Calculated properties

formula & symmetry & case & theory & remark & result \\
\hline
cubic SrTiO$_{3}$ & - & Si$_{\mathrm{Ti}}$ center, 1/8 substitution & HSE06 & doubtful: it includes the strain energy of another functional's geometry & substitution energy 2.17 eV \\
PdAsS (001) surface & No. 198 & 5.9 Å thin film & sX-LDA & doubtful: this k-mesh is coarse for a metal & work function 5.46 eV \\
SnPtGe (110) surface & No. 216 & 6.6 Å thin film & optB88-vdW & doubtful & density of states within about 0.2 eV of the Fermi level 0.679 states/eV per atom \\
gamma-Y2Si2O7 & P21/c & B substituting for Si, 1 in 8 & BEEF-vdW & - & computed widest gap near the Fermi level 4.404 eV; computed gap between filled and empty levels 0.448 eV \\